Relaxed structures from a DFT study of these cases:
- an N vacancy with added H near the interface of Al2O3 on Al0.25Ga0.75N(0001)
- an N vacancy near the interface of Al2O3 on Al0.25Ga0.75N(0001)

They can include metastable forms and reference structures, such as a clean host or a free molecule. Learned potentials proposed many of the starting structures, and made any amorphous part.

A periodic cell (Al71Ga56H5N74O79, charge +3, net moment 1 μB), relaxed in r2SCAN:
285
Lattice="11.4785 0 0 -0.4415 11.47 0 -0.3357 -0.4538 23.5157" pbc="T T T"
N 3.483 0.892 0.022
N 5.57 3.177 0.031
N 2.518 3.994 0.084
N 7.843 5.49 0.075
N 0.791 10.088 0.074
N 0.351 1.678 0.21
N 8.723 2.403 0.173
N 10.954 4.778 0.176
N 4.707 6.291 0.226
N 6.916 8.595 0.195
N 6.533 0.164 0.326
N 1.734 7.075 0.285
N 10.044 7.835 0.321
N 3.943 9.333 0.268
N 9.112 10.926 0.325
Al 5.172 1.452 0.733
Ga 2.174 2.183 0.728
Ga 7.346 3.717 0.708
Ga 10.475 2.984 0.792
Ga 4.307 4.46 0.764
Ga 1.238 5.249 0.827
Ga 9.567 6.001 0.836
Ga 6.54 6.766 0.794
Ga 2.559 10.623 0.773
Ga 10.951 11.335 0.818
Al 8.282 0.716 0.892
Al 3.483 7.576 0.862
Ga 0.354 8.345 0.86
Ga 8.669 9.093 0.899
Al 5.664 9.836 0.873
N 5.178 1.384 2.679
N 2.159 2.161 2.706
N 10.522 2.954 2.732
N 7.404 3.715 2.696
N 4.318 4.476 2.724
N 6.533 6.784 2.745
N 3.404 7.548 2.746
N 2.557 10.658 2.733
N 8.251 0.672 2.769
N 1.251 5.29 2.773
N 9.619 6.002 2.78
N 0.401 8.292 2.799
N 8.737 9.079 2.816
N 5.669 9.88 2.759
N 10.956 11.36 2.759
Al 6.515 0.171 3.338
Al 3.45 0.921 3.336
Ga 5.644 3.185 3.318
Ga 4.761 6.269 3.35
Ga 3.879 9.35 3.347
Ga 0.374 1.682 3.362
Ga 8.74 2.462 3.365
Ga 2.557 3.963 3.35
Ga 10.96 4.733 3.39
Ga 7.84 5.489 3.367
Al 1.691 7.033 3.382
Ga 10.079 7.796 3.388
Ga 6.967 8.564 3.403
Ga 0.813 10.099 3.397
Ga 9.174 10.877 3.394
N 6.551 0.156 5.242
N 3.424 0.876 5.268
N 0.332 1.701 5.327
N 8.804 2.458 5.327
N 5.667 3.2 5.282
N 2.563 3.96 5.31
N 7.835 5.519 5.324
N 4.817 6.289 5.315
N 1.683 7.014 5.284
N 10.059 7.815 5.343
N 3.863 9.359 5.306
N 10.947 4.684 5.356
N 7.02 8.534 5.359
N 0.844 10.102 5.351
N 9.2 10.817 5.351
Ga 8.321 0.659 5.915
Ga 5.212 1.412 5.865
Ga 2.111 2.179 5.926
Ga 7.439 3.712 5.918
Ga 4.341 4.487 5.885
Ga 1.238 5.237 5.949
Ga 9.628 6.005 5.921
Al 6.555 6.78 5.904
Ga 3.451 7.549 5.906
Ga 0.368 8.303 5.937
Al 8.765 9.064 5.927
Ga 5.666 9.838 5.887
Al 2.571 10.597 5.902
Ga -0.066 -0.104 5.959
Al 10.524 2.937 5.955
N 5.214 1.416 7.833
N 4.297 4.463 7.842
N 6.569 6.769 7.801
N 8.803 9.074 7.832
N 5.636 9.835 7.841
N 2.604 10.565 7.825
N -0.013 -0.073 7.933
N 8.341 0.678 7.883
N 2.091 2.204 7.944
N 10.531 2.875 7.883
N 7.468 3.667 7.889
N 1.275 5.2 7.939
N 9.649 5.986 7.874
N 3.464 7.579 7.873
N 0.385 8.288 7.901
Ga 3.447 0.897 8.339
Ga 6.562 0.15 8.438
Ga 5.657 3.206 8.415
Ga 4.797 6.264 8.404
Ga 7.017 8.577 8.412
Al 3.916 9.33 8.418
Al 8.78 2.418 8.47
Al 2.596 3.957 8.468
Ga 10.933 4.693 8.504
Ga 7.878 5.491 8.465
Ga 1.708 7.019 8.507
Ga 10.095 7.763 8.506
Ga 0.832 10.065 8.524
Ga 9.243 10.856 8.502
Al 0.36 1.662 8.55
O 3.428 0.821 10.334
N 4.811 6.235 10.342
N 3.944 9.37 10.323
N 6.55 0.135 10.39
N 8.798 2.433 10.374
N 5.613 3.23 10.378
N 2.671 3.959 10.402
N 7.859 5.494 10.434
N 7.016 8.637 10.354
N 0.364 1.661 10.55
N 10.898 4.662 10.488
N 1.732 6.987 10.512
N 10.117 7.728 10.467
N 0.926 10.028 10.523
N 9.301 10.854 10.466
Ga 7.423 3.688 10.915
Ga 1.233 5.167 10.916
Ga 6.556 6.826 10.937
Ga 3.541 7.561 10.934
Al 5.696 9.85 10.918
Al 2.661 10.554 10.946
Ga 2.144 2.223 11.022
Al 4.397 4.528 10.972
Ga 8.809 9.077 10.993
Ga 8.352 0.63 11.064
Ga 5.339 1.458 11.075
Al 10.473 2.91 11.064
Ga 0.016 -0.214 11.241
Ga 9.582 5.984 11.18
Ga 0.385 8.227 11.161
H 8.309 0.629 12.597
O 6.646 7.245 12.726
O 5.527 9.853 12.672
O 2.939 10.999 12.702
H 3.078 0.545 12.757
O 2.592 1.9 12.775
O 7.204 3.36 12.77
O 4.652 4.698 12.777
O 1.016 4.934 12.775
O 3.914 7.513 12.754
O 9.1 8.95 12.829
O 10.284 3.013 12.908
O 9.107 6.089 13.065
O 0.235 7.849 13.072
O -0.126 10.707 13.068
Al 8.192 7.63 13.546
Al 5.63 3.488 13.739
Al 5.398 8.261 13.654
Al 4.422 10.744 13.717
Al 8.625 2.897 13.784
Al 0.11 3.819 13.849
Al 3.979 6.075 13.765
Al 0.835 6.384 13.822
Al 10.55 9.167 14.009
Al 2.712 2.332 14.458
Al 0.926 11.124 14.523
O 8.527 1.318 14.611
O 2.412 6.157 14.624
O 5.384 0.641 14.677
O 6.964 8.542 14.717
O -0.294 5.307 14.833
O 4.377 9.386 14.812
O 4.107 3.418 14.872
Al 9.311 5.748 14.885
O 5.084 6.762 14.913
O 1.185 3.021 14.985
O 9.596 7.635 15.021
O 6.649 3.017 15.13
O 8.99 4.004 15.063
O 9.368 10.248 15.118
O 0.22 0.74 15.237
O 2.84 0.652 15.161
O 0.624 9.52 15.206
Al 9.951 0.507 15.36
Al 6.91 1.167 15.431
O 7.507 5.907 15.562
Al 7.898 9.599 15.811
Al 6.47 7.274 16.023
Al 7.434 4.228 16.223
Al 4.348 0.802 16.367
Al 2.446 6.498 16.37
O 7.125 11.064 16.354
Al 4.086 9.132 16.508
Al 0.47 1.981 16.582
Al 4.285 3.891 16.641
O 2.63 8.206 16.64
O 10.121 1.616 16.716
Al -0.158 5.214 16.706
O 0.73 6.724 16.743
Al 0.899 8.837 16.833
O 9.682 5.857 16.864
O 6.025 1.381 17.009
Al 9.52 7.635 16.975
O 7.874 8.261 16.982
O 3.69 2.314 17.189
O 3.147 5.156 17.244
O 5.289 7.991 17.212
O 0.22 3.636 17.318
O 5.866 4.469 17.258
O 3.945 10.714 17.28
O 10.665 8.896 17.382
O 8.443 3.86 17.681
Al 7.009 0.292 17.913
O 1.318 1.331 18.017
Al 9.304 2.415 18.006
O 1.499 9.742 18.357
Al 9.017 5.378 18.638
O 8.343 1.096 18.656
O 9.625 7.19 18.943
Al 5.037 7.618 18.942
Al 3.359 2.28 18.963
Al 1.48 -0.097 19.071
Al 5.865 4.595 19.114
Al 10.216 9.268 19.084
O 5.827 10.711 19.094
Al 0.307 3.391 19.21
O 10.742 4.955 19.174
O 8.616 10.094 19.213
Al 4.023 10.57 19.236
O 10.444 2.202 19.334
O 2.151 3.61 19.265
Al 2.885 5.275 19.284
O 4.602 5.943 19.265
O 1.637 6.59 19.317
O 3.705 8.744 19.272
O -0.685 10.976 19.254
O 3.34 0.52 19.411
Al 9.788 0.445 19.558
O 4.85 3.183 19.552
O 7.499 5.169 19.619
Al 1.918 8.389 19.566
Al -0.223 6.619 19.728
Al 7.057 9.641 19.744
O 6.47 8.036 19.801
O 0.087 8.433 19.996
O 1.57 -0.357 21.02
O 0.489 3.558 21.14
O 6.726 2.016 21.23
O 3.011 5.085 21.183
O 3.94 10.544 21.189
O 9.296 0.574 21.287
O 3.379 2.204 21.36
O 5.763 4.7 21.418
O 10.724 6.208 21.419
O 2.029 8.574 21.374
Al 5.239 2.856 21.477
O 8.941 3.786 21.461
O 7.195 9.709 21.508
Al 3.141 0.373 21.582
Al 7.57 5.064 21.564
O 7.98 6.858 21.619
O 4.801 7.568 21.598
O 9.975 9.198 21.596
Al 2.197 3.57 21.705
Al 0.459 9.526 21.66
Al 8.33 2.059 21.807
Al 10.583 4.421 21.834
Al 6.599 8.012 21.769
Al 4.442 5.831 21.889
Al 3.651 8.931 21.923
Al 9.594 7.451 22.015
Al 8.723 10.421 22.022
H 0 1.199 22.704
H 6.233 -0.313 22.816
H 1.384 6.642 22.78

A periodic cell (Al71Ga56H5N74O79, charge +1, net moment 1 μB), relaxed in r2SCAN:
285
Lattice="11.4785 0 0 -0.4415 11.47 0 -0.3357 -0.4538 23.5157" pbc="T T T"
N 3.486 0.888 0.018
N 5.569 3.178 0.028
N 8.719 2.398 0.15
N 2.52 3.996 0.119
N 10.946 4.789 0.139
N 7.837 5.493 0.062
N 0.788 10.088 0.062
N 0.352 1.678 0.198
N 4.706 6.29 0.194
N 6.915 8.594 0.179
N 6.534 0.164 0.312
N 1.732 7.077 0.276
N 10.036 7.839 0.327
N 3.943 9.332 0.255
N 9.106 10.917 0.326
Al 5.174 1.454 0.728
Ga 2.175 2.176 0.732
Ga 7.348 3.716 0.691
Ga 10.472 2.995 0.762
Ga 4.316 4.465 0.765
Ga 1.221 5.253 0.819
Ga 9.565 5.998 0.822
Ga 6.535 6.764 0.778
Al 3.485 7.572 0.846
Ga 2.558 10.621 0.764
Ga 10.948 11.336 0.809
Al 8.282 0.718 0.882
Ga 0.351 8.346 0.853
Ga 8.662 9.089 0.903
Al 5.664 9.835 0.859
N 5.183 1.384 2.667
N 2.164 2.158 2.701
N 10.527 2.958 2.709
N 7.41 3.717 2.681
N 4.325 4.48 2.718
N 6.533 6.788 2.731
N 3.409 7.548 2.73
N 5.673 9.882 2.742
N 2.561 10.658 2.721
N 10.958 11.361 2.748
N 8.254 0.675 2.756
N 1.251 5.293 2.763
N 9.622 6.003 2.767
N 0.405 8.295 2.791
N 8.736 9.082 2.816
Al 6.521 0.172 3.332
Al 3.457 0.921 3.335
Ga 5.651 3.187 3.313
Ga 2.561 3.965 3.345
Ga 4.765 6.271 3.35
Ga 3.885 9.351 3.343
Ga 0.378 1.686 3.356
Ga 8.747 2.464 3.357
Ga 10.962 4.734 3.385
Ga 7.842 5.491 3.358
Al 1.695 7.034 3.376
Ga 10.081 7.797 3.383
Ga 6.965 8.568 3.405
Ga 0.817 10.104 3.394
Ga 9.176 10.882 3.395
N 6.562 0.157 5.226
N 3.438 0.875 5.253
N 0.344 1.705 5.313
N 8.815 2.459 5.313
N 5.677 3.203 5.266
N 2.572 3.958 5.295
N 10.956 4.687 5.343
N 7.842 5.526 5.308
N 4.826 6.29 5.305
N 1.692 7.016 5.273
N 10.065 7.821 5.331
N 3.877 9.362 5.293
N 0.852 10.108 5.34
N 9.206 10.823 5.346
N 7.024 8.542 5.355
Ga 8.32 0.663 5.927
Ga 5.226 1.413 5.87
Ga 2.129 2.174 5.938
Ga 7.447 3.716 5.914
Ga 4.348 4.482 5.893
Ga 9.636 6.009 5.918
Al 6.562 6.785 5.904
Ga 3.462 7.553 5.904
Ga 0.377 8.307 5.932
Al 8.771 9.069 5.928
Ga 5.674 9.853 5.906
Al 2.584 10.6 5.904
Ga -0.056 -0.095 5.963
Al 10.537 2.938 5.951
Ga 1.253 5.234 5.952
N 5.24 1.422 7.809
N 4.306 4.458 7.835
N 6.579 6.779 7.792
N 8.812 9.08 7.827
N 2.62 10.556 7.808
N -0.002 -0.063 7.927
N 8.342 0.685 7.885
N 2.121 2.192 7.927
N 10.554 2.878 7.864
N 7.487 3.677 7.865
N 1.296 5.198 7.93
N 9.663 5.996 7.861
N 3.481 7.581 7.856
N 0.394 8.293 7.885
N 5.649 9.856 7.855
Ga 3.49 0.891 8.387
Ga 5.676 3.199 8.439
Ga 4.807 6.257 8.404
Ga 7.022 8.588 8.422
Al 3.931 9.327 8.428
Ga 6.558 0.182 8.518
Al 8.798 2.429 8.461
Al 2.611 3.934 8.498
Ga 10.948 4.696 8.496
Ga 7.889 5.496 8.46
Ga 1.725 7.028 8.497
Ga 10.107 7.771 8.508
Ga 0.85 10.073 8.514
Ga 9.25 10.869 8.502
Al 0.396 1.675 8.57
O 3.598 0.693 10.269
N 8.816 2.454 10.346
N 4.827 6.233 10.329
N 3.967 9.333 10.332
N 5.646 3.244 10.356
N 2.67 3.96 10.414
N 7.876 5.512 10.414
N 7.025 8.647 10.36
N 6.552 0.178 10.467
N 0.37 1.69 10.527
N 10.912 4.678 10.462
N 1.741 7.022 10.48
N 10.132 7.742 10.469
N 0.935 10.042 10.507
N 9.307 10.863 10.455
Ga 7.435 3.698 10.906
Ga 1.26 5.194 10.882
Ga 6.565 6.825 10.937
Ga 3.556 7.537 10.95
Al 5.707 9.874 10.935
Al 2.689 10.549 10.897
Al 10.489 2.923 11.042
Al 4.412 4.512 10.953
Ga 8.818 9.091 10.989
Ga 8.357 0.66 11.056
Ga 0.031 -0.159 11.189
Ga 9.597 5.984 11.168
Ga 0.402 8.252 11.153
Ga 2.145 2.244 11.291
Ga 5.311 1.552 11.351
H 8.463 0.72 12.594
H 3.211 0.472 12.65
O 4.679 4.67 12.739
O 1.025 5.111 12.708
O 6.654 7.247 12.725
O 5.517 9.803 12.693
O 2.917 10.953 12.721
O 7.302 3.397 12.761
O 3.906 7.423 12.769
O 9.094 8.963 12.832
O 10.327 3.04 12.875
O 9.088 6.098 13.032
O -0.166 10.773 13.032
O 0.255 7.948 13.105
O 1.671 2.625 13.155
Al 8.198 7.627 13.546
Al 5.597 3.291 13.566
Al 8.709 2.868 13.722
Al 0.336 3.733 13.703
Al 5.371 8.186 13.66
Al 4.425 10.686 13.734
Al 3.967 5.966 13.801
Al 0.8 6.431 13.827
Al 10.561 9.228 13.962
Al 1.318 -0.148 14.423
O 8.521 1.334 14.657
Al 2.543 2.569 14.692
O -0.35 5.252 14.679
O 2.381 6.169 14.655
O 6.963 8.523 14.74
O 5.368 0.515 14.775
Al 9.308 5.686 14.83
O 4.304 9.307 14.802
O 4.004 3.592 14.866
O 5.09 6.721 14.914
O 9.632 7.59 15.009
O 2.775 0.82 15.09
O 0.135 0.951 15.104
O 6.522 2.971 15.11
O 8.96 3.937 15.067
O 9.393 10.217 15.123
O 0.67 9.759 15.222
Al 9.912 0.476 15.371
Al 6.891 1.163 15.447
O 1.081 3.317 15.473
O 7.523 5.869 15.541
Al 7.923 9.555 15.846
Al 6.484 7.227 16.015
Al 7.429 4.167 16.177
Al 4.347 0.786 16.337
Al 2.361 6.41 16.417
O 7.172 11.044 16.384
Al -0.152 4.86 16.468
Al 4.015 9.06 16.496
Al 4.343 3.925 16.609
Al 0.373 1.924 16.663
O 2.495 8.163 16.676
O 9.728 5.729 16.841
Al 0.955 9.137 16.836
O 10.127 1.264 16.91
O 0.726 6.272 16.866
Al 9.616 7.522 16.92
O 6.015 1.343 17.04
O 7.947 8.188 16.981
O 3.702 2.331 17.113
O 5.271 7.966 17.196
O 3.863 10.678 17.239
O 5.9 4.481 17.26
O 3.232 5.162 17.299
O 10.763 8.819 17.343
O -0.28 3.428 17.509
O 8.411 3.765 17.674
Al 7.055 0.308 17.933
O 1.374 1.303 18.003
Al 9.435 2.414 18.032
O 1.54 9.819 18.41
Al 9.029 5.301 18.585
O 8.335 1.138 18.725
Al 3.281 2.282 18.859
O 9.677 7.153 18.887
Al 5.032 7.601 18.929
Al 10.215 9.213 19.03
Al 1.462 -0.071 19.136
Al 5.863 4.582 19.102
O 5.812 10.69 19.057
O 2.059 3.604 19.186
O 3.698 8.73 19.248
O 8.611 10.053 19.171
Al 3.998 10.569 19.193
O -0.69 10.927 19.246
Al 0.225 3.369 19.339
Al 2.885 5.24 19.255
O 4.61 5.941 19.314
O 3.348 0.551 19.426
O 10.633 4.875 19.426
O 1.648 6.572 19.361
O 10.458 2.101 19.485
O 4.769 3.205 19.517
Al 9.768 0.396 19.555
O 7.505 5.153 19.6
Al 1.913 8.369 19.558
Al -0.216 6.588 19.711
Al 7.046 9.625 19.716
O 6.466 8.019 19.787
O 0.09 8.43 19.974
O 1.558 -0.331 21.036
O 6.696 2.01 21.216
O 0.511 3.532 21.208
O 3.011 5.04 21.169
O 3.932 10.54 21.167
O 9.258 0.526 21.291
O 3.374 2.21 21.402
O 5.765 4.683 21.401
O 2.024 8.592 21.363
Al 5.211 2.853 21.455
O 8.921 3.775 21.47
Al 7.571 5.054 21.536
O 10.776 6.267 21.457
O 7.189 9.692 21.484
Al 3.152 0.383 21.573
O 7.99 6.852 21.605
O 4.796 7.569 21.591
O 9.973 9.194 21.598
Al 0.446 9.525 21.642
Al 8.315 2.041 21.773
Al 2.206 3.559 21.762
Al 10.57 4.456 21.769
Al 4.44 5.822 21.845
Al 6.598 7.999 21.751
Al 3.649 8.934 21.91
Al 9.6 7.456 22.021
Al 8.709 10.397 22.028
H 0.01 1.199 22.692
H 6.233 -0.308 22.802
H 1.364 6.642 22.771

A periodic cell (Al71Ga56H5N74O79, charge +2), relaxed in r2SCAN:
285
Lattice="11.4785 0 0 -0.4415 11.47 0 -0.3357 -0.4538 23.5157" pbc="T T T"
N 3.482 0.893 0.018
N 5.569 3.178 0.032
N 2.519 3.998 0.081
N 7.842 5.492 0.075
N 0.791 10.089 0.073
N 0.351 1.68 0.208
N 8.723 2.404 0.17
N 10.952 4.78 0.167
N 4.704 6.294 0.229
N 6.914 8.596 0.193
N 6.533 0.166 0.322
N 1.732 7.079 0.285
N 10.04 7.838 0.324
N 3.942 9.334 0.264
N 9.111 10.928 0.325
Al 5.171 1.455 0.732
Ga 2.175 2.186 0.725
Ga 7.345 3.72 0.708
Ga 10.475 2.989 0.789
Ga 4.307 4.462 0.766
Ga 1.236 5.251 0.822
Ga 9.566 6.002 0.834
Ga 6.538 6.767 0.795
Ga 2.559 10.626 0.772
Ga 10.95 11.337 0.818
Al 8.28 0.719 0.892
Al 3.481 7.579 0.865
Ga 0.352 8.348 0.861
Ga 8.666 9.096 0.902
Al 5.662 9.839 0.871
N 5.177 1.388 2.675
N 2.159 2.166 2.702
N 10.522 2.96 2.728
N 7.403 3.721 2.695
N 4.318 4.482 2.723
N 6.531 6.792 2.745
N 3.403 7.555 2.747
N 2.558 10.664 2.731
N 8.249 0.678 2.766
N 1.251 5.296 2.768
N 9.619 6.008 2.778
N 0.4 8.298 2.799
N 8.734 9.086 2.817
N 5.668 9.886 2.755
N 10.955 11.364 2.758
Al 6.513 0.177 3.341
Al 3.451 0.927 3.339
Ga 5.644 3.189 3.321
Ga 0.375 1.688 3.362
Ga 8.74 2.467 3.367
Ga 2.557 3.968 3.353
Ga 10.961 4.74 3.39
Ga 7.839 5.495 3.369
Ga 4.76 6.275 3.354
Al 1.691 7.038 3.385
Ga 10.077 7.802 3.391
Ga 6.963 8.574 3.41
Ga 3.88 9.358 3.355
Ga 0.814 10.106 3.401
Ga 9.171 10.885 3.399
N 6.549 0.168 5.24
N 3.425 0.884 5.263
N 0.334 1.709 5.323
N 8.805 2.465 5.324
N 5.667 3.206 5.279
N 2.564 3.966 5.307
N 7.835 5.532 5.321
N 4.817 6.298 5.315
N 1.685 7.023 5.284
N 10.059 7.827 5.342
N 3.866 9.371 5.31
N 10.95 4.694 5.351
N 7.016 8.549 5.363
N 0.846 10.111 5.351
N 9.197 10.827 5.352
Ga 8.313 0.668 5.929
Ga 5.21 1.42 5.882
Ga 2.115 2.183 5.936
Ga 7.438 3.721 5.921
Ga 4.344 4.492 5.894
Ga 9.63 6.014 5.922
Al 6.554 6.793 5.908
Ga 3.453 7.561 5.914
Ga 0.37 8.312 5.942
Al 8.763 9.075 5.933
Ga 5.666 9.859 5.909
Al 2.573 10.61 5.914
Ga -0.066 -0.095 5.962
Al 10.527 2.946 5.952
Ga 1.243 5.244 5.954
N 5.207 1.43 7.836
N 4.302 4.471 7.841
N 6.569 6.789 7.8
N 8.8 9.085 7.834
N 2.605 10.579 7.83
N -0.016 -0.065 7.93
N 8.332 0.692 7.891
N 2.092 2.211 7.937
N 10.537 2.888 7.87
N 7.474 3.684 7.876
N 1.282 5.208 7.939
N 9.657 5.999 7.869
N 3.468 7.594 7.876
N 0.388 8.297 7.901
N 5.637 9.866 7.861
Ga 3.452 0.91 8.391
Ga 5.665 3.208 8.448
Ga 4.799 6.271 8.409
Ga 7.011 8.599 8.425
Al 3.917 9.347 8.432
Ga 6.547 0.192 8.507
Al 0.361 1.672 8.55
Al 8.785 2.435 8.463
Al 2.604 3.958 8.472
Ga 10.938 4.702 8.505
Ga 7.88 5.507 8.459
Ga 1.713 7.028 8.513
Ga 10.096 7.776 8.51
Ga 0.834 10.076 8.53
Ga 9.238 10.87 8.506
O 3.339 0.811 10.335
N 4.813 6.249 10.341
N 3.942 9.388 10.335
N 8.816 2.458 10.352
N 5.653 3.258 10.367
N 2.682 3.95 10.402
N 7.874 5.535 10.417
N 7.007 8.665 10.365
N 6.538 0.199 10.453
N 0.351 1.668 10.529
N 10.909 4.675 10.488
N 1.738 6.991 10.514
N 10.118 7.744 10.468
N 0.916 10.026 10.525
N 9.299 10.863 10.466
Ga 7.448 3.725 10.896
Ga 1.253 5.162 10.912
Ga 6.555 6.844 10.936
Ga 3.548 7.573 10.941
Al 5.692 9.9 10.935
Al 2.65 10.574 10.946
Ga 2.145 2.205 11.019
Al 4.423 4.523 10.964
Ga 8.805 9.091 10.997
Ga 8.359 0.661 11.055
Al 10.481 2.917 11.056
Ga 0.014 -0.203 11.236
Ga 9.59 5.999 11.175
Ga 0.388 8.231 11.161
Ga 5.459 1.584 11.429
H 8.405 0.702 12.591
O 7.29 3.416 12.742
O 6.643 7.255 12.728
O 5.513 9.858 12.688
O 2.899 10.982 12.723
H 3.014 0.513 12.769
O 2.402 1.846 12.803
O 4.661 4.671 12.764
O 1.04 4.919 12.77
O 3.921 7.491 12.758
O 9.098 8.95 12.834
O 10.311 2.999 12.905
O 9.108 6.097 13.058
O 0.239 7.836 13.071
O -0.142 10.696 13.066
Al 8.187 7.629 13.546
Al 5.591 3.275 13.589
Al 5.385 8.259 13.657
Al 4.399 10.747 13.726
Al 8.642 2.877 13.766
Al 0.14 3.795 13.835
Al 4.015 6.034 13.754
Al 0.854 6.371 13.81
Al 10.552 9.161 14.005
Al 2.684 2.301 14.457
Al 0.927 11.121 14.505
O 8.536 1.305 14.628
O 2.432 6.14 14.61
O 6.96 8.541 14.725
O 5.381 0.562 14.774
O 4.077 3.367 14.845
O -0.294 5.29 14.806
O 4.349 9.367 14.806
Al 9.307 5.73 14.866
O 5.083 6.758 14.922
O 1.178 3.024 15.028
O 9.598 7.62 15.022
O 6.625 2.972 15.068
O 8.985 3.987 15.055
O 9.372 10.234 15.132
O 2.835 0.631 15.172
O 0.224 0.731 15.241
O 0.631 9.515 15.2
Al 9.957 0.494 15.369
Al 6.913 1.16 15.445
O 7.518 5.899 15.565
Al 7.898 9.591 15.822
Al 6.472 7.261 16.018
Al 7.412 4.195 16.165
Al 2.465 6.486 16.35
Al 4.36 0.786 16.373
O 7.138 11.055 16.381
Al 4.09 9.125 16.504
Al 0.471 1.981 16.585
Al 4.274 3.864 16.589
O 10.129 1.598 16.733
Al -0.142 5.198 16.658
O 0.744 6.707 16.711
O 2.638 8.192 16.655
Al 0.909 8.827 16.821
O 9.704 5.836 16.866
O 6.042 1.392 17.037
Al 9.527 7.616 16.959
O 7.883 8.247 16.987
O 3.695 2.299 17.19
O 5.852 4.444 17.217
O 3.146 5.135 17.23
O 5.298 7.99 17.214
O 0.202 3.639 17.338
O 3.95 10.7 17.298
O 10.676 8.873 17.376
O 8.421 3.844 17.656
Al 7.013 0.291 17.928
O 1.323 1.335 18.027
Al 9.299 2.411 18.005
O 1.5 9.736 18.356
Al 9.011 5.356 18.618
O 8.346 1.093 18.673
O 9.624 7.175 18.938
Al 5.038 7.61 18.938
Al 3.356 2.276 18.953
Al 1.482 -0.102 19.068
Al 5.862 4.578 19.061
Al 10.22 9.258 19.069
O 5.83 10.705 19.107
Al 0.298 3.388 19.218
O 10.708 4.929 19.229
O 4.605 5.931 19.244
O 8.621 10.083 19.215
Al 4.024 10.56 19.235
O -0.683 10.968 19.245
O 10.44 2.195 19.339
O 2.148 3.605 19.269
Al 2.886 5.267 19.267
O 1.626 6.577 19.308
O 3.704 8.731 19.283
O 3.342 0.515 19.419
O 4.85 3.181 19.55
Al 9.794 0.441 19.558
O 7.486 5.155 19.604
Al 1.913 8.377 19.561
Al -0.237 6.607 19.728
Al 7.061 9.63 19.741
O 6.468 8.027 19.804
O 0.082 8.426 19.994
O 1.568 -0.362 21.019
O 0.49 3.547 21.148
O 6.722 2.01 21.233
O 3.012 5.087 21.176
O 3.938 10.537 21.19
O 9.299 0.569 21.289
O 3.381 2.204 21.362
O 5.76 4.698 21.435
O 10.732 6.217 21.432
O 2.023 8.566 21.371
Al 5.239 2.86 21.471
O 8.933 3.784 21.46
O 7.199 9.701 21.506
Al 3.142 0.372 21.575
Al 7.562 5.059 21.554
O 7.98 6.852 21.614
O 4.799 7.561 21.599
O 9.977 9.196 21.603
Al 2.2 3.57 21.699
Al 0.456 9.521 21.657
Al 8.328 2.056 21.805
Al 10.579 4.424 21.819
Al 6.597 8.006 21.768
Al 4.44 5.826 21.892
Al 3.648 8.924 21.918
Al 9.593 7.451 22.018
Al 8.724 10.418 22.023
H 0 1.201 22.702
H 6.232 -0.311 22.812
H 1.381 6.648 22.78
